DFT results

Task: estimate the LDA result for anatase-type ZrO<sub>2</sub> (on the lattice of SnO2).
Answer: lowest q = 0 optical phonon frequency ν<sub>opt</sub> (minus sign if imaginary) 103.4 cm-1

Q: What does r²SCAN give for AlBN<sub>2</sub> (space group P3m1, No. 156) (-1.5% biaxial strain in the (0001) plane)?
A: The calculated lowest direct band-gap energy E<sub>dir</sub> is 5.844 eV.

Q: What does PET-OMat-S (machine-learned potential) give for K2IBr (space group P4/mmm)?
A: The Hill-averaged shear modulus G<sub>H</sub> is 6.35 GPa, the Hill Young's modulus E<sub>H</sub> is 16.10 GPa, the C<sub>11</sub> is 19.58 GPa, the C<sub>12</sub> is 10.79 GPa, the C<sub>13</sub> is 4.28 GPa and the C<sub>33</sub> is 26.21 GPa.

Q: What does GGA-PBE give for V7WCN5 (space group Amm2)?
A: The density of states within about 0.4 eV of the Fermi energy is 0.570 states/eV per atom.